According to HSE06 on r²SCAN geometries, an O atom (bonded to 2 Ga and 1 Zn; 3.00 Å from the defect) at an O vacancy with one H 2.6 Å away (charge -1; as H on metal; the missing O was bonded to 1 Ga and 3 Zn; the metals nearest to the vacant site are Ga at 1.5 Å, Zn at 1.7 Å, Zn at 1.8 Å, Zn at 3.0 Å and Ga at 3.3 Å) in amorphous phase of In-Ga-Zn-O with 1:3:2 cation stoichiometry (remark: such values missed their lab check; a learned potential made the glass; metals trap two of the electrons, and in HSE06 such forms are almost never as stable as charge +1) has a nuclear quadrupole coupling constant C_Q of ¹⁷O of 2.97 MHz.